- a-Al2O3 with a surface OH coverage of 7.2 per nm², full inhibitor layer of methoxytrimethylsilane (bound by SiMe3(OMe) + H* → SiC3H9* + CH4O), 1.11 nm² cell, 2.7 molecules per nm²: HSE06-D3(BJ)//r²SCAN+rVV10 (remark: r2SCAN+rVV10 missed its lab check on layers' densities and losses; one patch of a glass that a learned potential made; sensitive to the site; the slab has a lower form; this layer may not form) average ΔE of reaction per molecule -0.65 eV, reaction energy of putting back the most weakly held molecule -0.66 eV
- amorphous HfO2 with 6.7 OH per nm², full inhibitor layer of trichloro(propyl)silane (bound by Si(nPr)Cl3 + H* → SiC3H7Cl2* + HCl), 1.19 nm² cell, 2.5 molecules per nm²: HSE06-D3(BJ)//r²SCAN+rVV10 (remark: r2SCAN+rVV10 missed its lab check on layers' densities and losses; one patch of a glass that a learned potential made) average ΔE of reaction per molecule -0.95 eV, reaction energy of putting back the most weakly held molecule -0.75 eV
- bare W(110), full inhibitor layer of pentanenitrile (bound by BuCN → C5H8N* + ½ H2), 1.48 nm² cell, 2.7 molecules per nm²: RPBE//r²SCAN+rVV10 (remark: r2SCAN+rVV10 missed its lab check on layers' densities and losses) average ΔE of reaction per molecule -1.03 eV, reaction energy of putting back the most weakly held molecule -0.40 eV
- clean Cu(111), full inhibitor layer of benzenethiol (bound by PhSH → C6H5S* + ½ H2), 1.48 nm² cell, 5.4 molecules per nm²: r²SCAN+rVV10 (remark: this method missed its lab check on layers' densities and losses; the full layer is bonded otherwise than a lone molecule) average ΔE of reaction per molecule -1.50 eV, reaction energy of putting back the most weakly held molecule -1.38 eV
- a-Si3N4 surface bearing 4.3 NH2 groups and 4.3 NH groups per nm², full inhibitor layer of pivalic acid (bound by tBuCOOH + NH2* → C5H9O2* + NH3), 1.16 nm² cell, 3.4 molecules per nm²: r²SCAN+rVV10 (remark: this method missed its lab check on layers' densities and losses; one patch of a glass that a learned potential made; the slab has a lower form) average ΔE of reaction per molecule -0.64 eV, reaction energy of putting back the most weakly held molecule -0.38 eV